DFT results

* LaBeCl5 [C2/c, no. 15]: r2SCAN+rVV10 magnetic moment 0.00 μB per atom
* Al(OH)F2 [I41/amd, no. 141]: DFT-r2SCAN magnetic moment 0.00 μB per atom